Task: estimate the HSE06 result for Mg₂Sn₃Se₂Te₃ in Immm, No. 71 (+0.75% (001) biaxial strain).
Answer: cell volume per atom 28.2 Å³/atom

Q: What does B1WC give for CeLi₃Sb₂ in P3̄m1, No. 164 (+1.2% [112̄0]/[11̄00] shear strain)?
A: The net spin moment is 0.17 μB per atom.

Task: estimate the PBEsol result for NaCdPbSb in F-43m.
Answer: cell volume per atom 27.3 Å³/atom

Q: What does r2SCAN give for CdBaCs₂As₂ in C2, No. 5?
A: The ΔE relative to the P4̄m2 configuration is -6.720 meV per atom.

Task: estimate the HISS result for CuNiPdY₃Si₃ in P6̄, No. 174.
Answer: mean density of states in a window of roughly ±0.2 eV centred on E_F 0.214 states/eV per atom

Task: estimate the r²SCAN+D3(BJ) result for C₄H₆N₂S₂Si in Pmmn, No. 59.
Answer: cell volume per atom 13.0 Å³/atom

Task: estimate the MACE-MPA-0 (machine-learned potential) result for IrFe₃Hf₄ in P4/mmm, No. 123.
Answer: shear modulus (VRH average) 67.76 GPa, E_Hill 176.6 GPa, C11 235.7 GPa, C12 94.58 GPa, C13 112.2 GPa and C33 233.6 GPa

Q: What does MACE-MPA-0 (machine-learned potential) give for KRbS₅ in Cm, No. 8?
A: The shear modulus (VRH average) is 3.55 GPa, the E_Hill is 9.39 GPa, the Voigt-Reuss-Hill Poisson ratio ν_VRH is 0.322, the longitudinal wave velocity of the polycrystalline aggregate is 2.587 km/s, the speed of sound (shear waves, polycrystal) is 1.325 km/s and the Debye characteristic temperature from elastic data is 137.2 K.